DFT results

CaWO4 in I41/amd was studied in r²SCAN, where its pressure derivative of the band gap equals 0.6 meV/GPa, its calculated band-gap deformation potential dE_g/d ln V equals -0.04 eV, its calculated change in the smallest direct energy gap per unit volumetric strain equals -0.04 eV and its bulk modulus B equals 80.7 GPa. In the lab, CaWO4 (scheelite, I41/a) shows a pressure slope of the gap of -2.1 meV/GPa (direct gap). In the lab, CaWO4 (tetragonal, I41/a) shows a bulk modulus of 77.28 GPa (295 K, Hill average of measured adiabatic single-crystal elastic constants).
BaLaCuTeSeS in Pnma was studied in r²SCAN+rVV10, where its formation energy from the elements equals -1.75 eV per atom.
Within r²SCAN, Mg5Ni4Cu in P4/mmm is found to have a bulk modulus K of 92 GPa.
Within r²SCAN+SOC, Ca2Zn2P3 in C2/m is found to have a valence-band spin splitting of 0.00 meV, a spin-splitting parameter α of the valence band of 0.00 eV Å, an energy separation of the spin-split conduction bands of 0.00 meV and a conduction-band spin-splitting coefficient α of 0.00 eV Å.
Within r²SCAN, Sc3Fe4Si4 in Immm is found to have a maximum ρλ over the transport axes of 33.7 ×10⁻¹⁶ Ω m².
Ag2InTe3 in Cc was studied in r²SCAN+rVV10, where its electric field gradient Vzz at In equals -3.56 ×10²¹ V/m², its ηQ(In) equals 0.97, its abs(CQ) for In equals 66.5 MHz and its frequency of the uppermost In NQR line equals 10.2 MHz.
Y6MgSe8 in Fm-3m was studied in HSE06, where its calculated VBM–CBM gap equals 0.00 eV.
Within r²SCAN+rVV10, GaSb2Te2Cl4 in P-1 is found to have a ΔE_hull of 0.0 meV atom⁻¹, a cohesive energy of the solid of 2.94 eV per atom, a density of 4.31 g/cm3 and a ΔEf with SOC of -0.838 eV per atom.
Within HSE06, C12H14BrNO2 in P21 is found to have a calculated VBM–CBM gap of 3.97 eV.
Cs3Re2OCl10 in I4/mmm was studied in r²SCAN+rVV10, where its mean Cs Bader volume equals 35.8 Å³, its mean Re Bader volume equals 12.5 Å³, its mean O Bader volume equals 13.1 Å³ and its mean Cl Bader volume equals 30.7 Å³.
Within r²SCAN+rVV10, C11H16O5 in P-1 is found to have a mean C Bader volume of 7.3 Å³, a mean H Bader volume of 5.8 Å³ and a mean O Bader volume of 17.4 Å³.
FeNiIr2 in I-4m2 was studied in r²SCAN, where its Fe 3d electron count per atom (filled states) equals 6.5, its centre of gravity of the occupied Fe 3d states with respect to the Fermi energy equals -3.61 eV, its Ni 3d electron count per atom (filled states) equals 8.8, its centre of gravity of the occupied Ni 3d states with respect to the Fermi energy equals -2.32 eV, its Ir 5d electron count per atom (filled states) equals 8.0 and its centre of gravity of the occupied Ir 5d states with respect to the Fermi energy equals -3.77 eV.